Simulation summary

[band alignment (HSE06, as a correction to r2SCAN+rVV10)] CsRbAgNbS4(010) [C2/c], against: InP (remark: about 0.4 eV less on a face of like energy): E_CBM − E_CBM(InP) for the most stable facet in HSE06 = 2.27 eV
[band alignment (HSE06, as a correction to r2SCAN+rVV10)] Cs2AgCl3 [Pnma], (012) surface, against: InP (remark: about 0.5 eV less on a face of like energy): E_CBM − E_CBM(InP) for the most stable facet in HSE06 = 2.35 eV
[band alignment (HSE06, as a correction to r2SCAN+rVV10)] ilmenite-type ZnGeO3(0001) [R-3], against: InP: E_CBM − E_CBM(InP) for the most stable facet in HSE06 = 1.07 eV, HSE06 valence band offset (hole barrier) from InP at the most stable surface = 1.94 eV, barrier height min(Φ_e, Φ_h) from InP at the HSE06 level = 1.07 eV